Simulation summary

LAK on r²SCAN geometries predicts that a Zn atom (bonded to 4 O at 1.94 to 2.06 Å) in amorphous InGaZnO4 (a-InGaZnO4) (defect-free, quenched sample 4) (remark: such values missed their lab check; a learned potential made the glass) has a quadrupole coupling C_Q of ⁶⁷Zn of 19.4 MHz.
LAK on r²SCAN geometries gives a Ga atom (bonded to 5 O; 2.43 Å from the defect) at interstitial H (charge +1; as a hydroxyl; nearest metals Ga at 2.4 Å, Ga at 2.5 Å, Zn at 2.8 Å, Zn at 2.9 Å and Zn at 3.3 Å) in amorphous GaZnO_x (Ga/Zn = 2/1) (remark: such values missed their lab check; a learned potential made the glass; includes a lasting rearrangement of the glass) a quadrupole coupling C_Q of ⁷¹Ga of 16.3 MHz.
HSE06 + one-dimensional multiphonon theory predicts that a Se-on-O substitution (Se_O) in monoclinic HfO2 (space group P2_1/c, no. 14) (on the O site with 4 Hf neighbours at a mean 2.20 Å, net spin 0 μB at charge +4 and 1 μB at charge +3, in a metastable form at charge +3) (remark: it has rearranged away from the named sites; one charge is never the lowest (negative U); from an extrapolated curve; other routes probably dominate; such values missed their lab check badly, and real capture can be far faster) has a direct multiphonon capture cross-section at 300 K (electron capture at charge +4) of 4.6e-16 cm², a direct multiphonon capture cross-section at 150 K (electron capture at charge +4) of 3e-16 cm², a direct multiphonon capture cross-section at 450 K (electron capture at charge +4) of 9.1e-16 cm², a direct multiphonon capture coefficient at 300 K (electron capture at charge +4) of 4.3e-09 cm³/s and an activation energy of the capture cross-section near 300 K (electron capture at charge +4) of 0.04 eV.
CCSD(T)//ωB97X-D3(BJ) gives dissociative ionization of gaseous Ta(SH)4 by electron impact to give Ta(SH)3 + SH⁺ + 2 e⁻ (remark: not checked against measurements; a ground state's spin is unsure) a thermochemical threshold energy at 0 K of 13.96 eV.
PBEsol ΔSCF on HSE06 geometries predicts that an O atom (bonded to 4 Al at 1.75 to 2.28 Å; 2.1 Å from the defect's centre; 5.5 Å into the amorphous Al2O3 from the interface) at an O vacancy (charge +2; 4.4 Å into the amorphous Al2O3 from the interface) in a stack of non-crystalline Al2O3 layer over a non-crystalline SiO2 underlayer (remark: atoms' shifts narrowly missed their lab check; one small model of the interface; includes a wider rearrangement of the stack; not converged with the cell's size) has a core-level O 1s binding-energy shift (relative to the mean line inside the amorphous Al2O3 without the defect) of 0.86 eV and an initial-state part of the O 1s shift (relative to the mean line inside the amorphous Al2O3 without the defect) of 1.22 eV.
PBEsol on HSE06 geometries predicts that a Ge-on-N substitution (Ge_N) in α-GaN (charge 0, spin 1/2, about C1 symmetry, nucleus: Ge with 4 Ga at 2.24 to 2.33 Å, part of the defect and with the most spin) has a quadrupole coupling eQVzz/h of ⁷³Ge of -109 MHz and a net spin on the atom (in its Voronoi cell) of 0.351 electrons.
scalar-relativistic Hartree-Fock predicts that a pair of neutral Ar and Cd atoms in vacuum (lowest electronic state found, relative to the separate atoms) (remark: not checked against measurements) has an interaction energy (1.3 Å apart) of 44.34 eV, an interaction energy (1.4 Å apart) of 31.18 eV, an interaction energy (1.5 Å apart) of 22.01 eV, an interaction energy (1.6 Å apart) of 15.62 eV, an interaction energy (1.8 Å apart) of 8.078 eV and an interaction energy (2 Å apart) of 4.387 eV.
r²SCAN-D4//ωB97X-D3(BJ) gives the gas-phase dissociation SiMe(NH2) → Si(NH2) + CH3 (remark: not checked against measurements) a bond dissociation energy at 0 K of 2.85 eV.
B2GP-PLYP-D3(BJ)//ωB97X-D3(BJ) predicts that gaseous CuCl(OH) (name: chloro(hydroxo)copper) (remark: not checked against measurements; the double hybrid and the other functionals disagree) has a vertical electron affinity of 4.04 eV, an adiabatic electron affinity of 4.10 eV and an anion vertical detachment energy of 4.32 eV.
r²SCAN+rVV10 predicts that Sr in place of Hf paired with a vacancy of O at the 180° domain wall on (010) in polar orthorhombic (Pca21) Hf0.5Zr0.5O2 (with the tetragonal pattern kept and the polar layers in register, cations ordered in planes that alternate along c, charge 0, defect at (0, 0, 0) and (0.25, -0.25, 0.25) of the non-polar parent's cell, 3-fold O site, one defect per 53 Å² of wall) (remark: not checked against measurements; the defect partly reverses its neighbours; the defect changes its form as the wall passes) has a size of its energy difference between the two domains of 1.031 eV.
rev-vdW-DF2 predicts that the dissociation of adsorbed CHC into adsorbed C2 and H on Ni/Si-terminated NiSi(010) (b < a < c setting) (remark: the surface itself rearranges) has a C-H distance in the transition state (breaking bond) of 1.61 Å, a magnitude of the transition state's imaginary frequency (rigid slab) of 965 cm-1, a net Bader charge on the adsorbate in the transition state of -1.75 e and a zero-point correction to the forward barrier of -0.14 eV.
HISS predicts that a Ge dangling bond (backed by three Ge) near the interface of GeO2 on Ge(001) (0.9 Å into the Ge from interface 1, total charge 0, reaction: Ge• + HF → Ge-F + H) (remark: one path at one site in one model; a route with other bond changes is lower; more than one step, with one saddle converged; not checked against measurements) has a forward barrier of 1.79 eV and a reverse barrier of 0.06 eV.
PBEsol on r²SCAN geometries gives Sb on As's site at the antiphase boundary on (110) in AlAs (space group F-43m) (after sliding sideways from the ideal structure, charge 0) (remark: not checked against measurements; the reference site may not be converged) a segregation energy (on the site nearest the fault plane, negative if bound) of -0.291 eV.
DFT (r2SCAN) gives CoSi2 (space group Fm-3m) (fluorite-type structure, under a constant hydrostatic pressure of 8 GPa, in shear on (001) along [110], other stresses relaxed, stress and strain counted from the hydrostatic state) (remark: past the first instability in r2SCAN) a stiffness of the softest long-wavelength acoustic wave (at 14% shear strain) of -3.5 GPa, a stiffness of the softest long-wavelength acoustic wave (at 15.8% shear strain) of -17.8 GPa, a stiffness of the softest long-wavelength acoustic wave (at 21% shear strain) of -20.6 GPa and a stiffness of the softest long-wavelength acoustic wave (at 35% shear strain) of -58.0 GPa.
HSE06-D3(BJ) on r²SCAN+rVV10 geometries predicts that the MoSe2/MoSe2/WSe2 trilayer (bottom to top) with AbA BaB AbA stacking (sites lettered from the bottom, anions in capitals, strained to a common lattice) (remark: not checked against measurements) has an electrostatic potential step (vacuum above minus below) of 28.0 mV and an out-of-plane 2D polarization (positive upward) of 0.248 pC/m.
DFT (r2SCAN) predicts that an In atom (bonded to 5 O; 2.97 Å from the defect) at interstitial H (charge +1; as a hydroxyl; nearest metals Ga at 2.4 Å, In at 2.6 Å, Ga at 2.9 Å, In at 3.0 Å and In at 3.2 Å) in amorphous InGaO_x (In/Ga = 1/1) (remark: such values missed their lab check, which had only other elements; a learned potential made the glass) has a quadrupole coupling C_Q of ¹¹⁵In of 240 MHz and a field-gradient asymmetry η of 0.82.